{"formula": "Hf2PbC MAX phase", "case": "nitrogen replacing carbon, 1/8 substitution", "xc": "r²SCAN", "lattice parameter a [Å]": 3.367, "lattice parameter c [Å]": 14.54, "avg. dopant–NN distance (6 neighbors) [Å]": 2.278, "change in average atomic volume [%]": -0.446}